* In3GaPAs3 (Pm, #6), ε_biax = +2.4% in the (100) plane, all other strains zero: PBEsol E_strain 11.72 meV per atom, average in-plane stress (tensile positive) 2.889 GPa
* sodium lanthanum titanate (I-42m, #121), -2.4% equibiaxial strain in (100): PBEsol E_strain 16.31 meV per atom, average in-plane stress (tensile positive) -9.921 GPa
* Au3Ag4In5 (Cm, #8), -0.75% equibiaxial strain in (010): SevenNet-0 (machine-learned potential) E_strain 0.541 meV per atom, average in-plane stress (tensile positive) -0.543 GPa
* SnGeSi4 (P-1, #2), -1.5% [010] uniaxial strain: MACE-MPA-0 (machine-learned potential) E_strain 1.678 meV per atom, uniaxial tensile stress (negative in compression) -1.540 GPa
* Zr4V4W3Re (C2/m, #12), -1% [100] uniaxial strain: PET-OMat-S (machine-learned potential) E_strain 0.634 meV per atom, uniaxial tensile stress (negative in compression) -1.187 GPa
* Al2NP (P3m1, #156), -0.75% equibiaxial strain in (0001): SevenNet-l3i5 (machine-learned potential) E_strain 1.077 meV per atom, average in-plane stress (tensile positive) -1.591 GPa
* GeSi9 (I-4), -2.4% biaxial strain in the (001) plane, other dimensions held: PBEsol E_strain 16.43 meV per atom, average in-plane stress (tensile positive) -5.701 GPa
* indium(II) selenide, isolated sheet, biaxially strained in plane by -0.5%: r2SCAN+D4 E_strain 0.477 meV per atom, mean normal membrane stress (tension positive) -0.389 N/m